Calculated properties

Pb2CdO2BrCl (P-1) by B3PW91 (remark: doubtful: it includes the strain energy of another functional's geometry) => mixing enthalpy with respect to C2/m Pb2CdO2Cl2 and C2/m Pb2CdO2Br2 0.780 meV/atom
Pb4Cd2O4Br3Cl (P1) by DFT (LDA) (remark: doubtful: it includes the strain energy of another functional's geometry) => mixing enthalpy with respect to C2/m Pb2CdO2Cl2 and C2/m Pb2CdO2Br2 1.453 meV/atom